formula, symmetry, system, functional, remark, result
gas-phase reaction SnMe3(iPr-amd) → SnMe3 + iPr-amd, -, "iPr-amd: N,N'-diisopropylacetamidinato", a collision-limit estimate on PBE0-D3(BJ), not checked against measurements, upper bound on log10(k∞/s⁻¹) at 200 °C -11.6; upper bound on log10(k∞/s⁻¹) at 300 °C -6.0; upper bound on log10(k∞/s⁻¹) at 400 °C -2.0
C, Fd-3m, "F on C's site, charge -1, spin 1, about C3v symmetry, nucleus: C with 4 C at 1.52 to 1.55 Å, 2.33 Å from the atom with the most spin, mean of 3 alike", HSE06, -, ¹³C hyperfine tensor eigenvalue with the smallest absolute value 17.0 MHz; ¹³C hyperfine principal value A2 (intermediate in magnitude) 17.1 MHz; largest-magnitude principal value of the ¹³C hyperfine tensor 22.9 MHz; core spin-polarisation contribution to the ¹³C Fermi contact term -1.60 MHz